Calculated properties

Task: estimate the r²SCAN result for CaNiSi2 (space group Cmcm).
Answer: magnetization M 0.00 Bohr magnetons per atom

Q: What does r²SCAN give for PmScO3 (space group Pnma) (remark: 4f moments left out)?
A: The magnetization M is 0.00 Bohr magnetons per atom.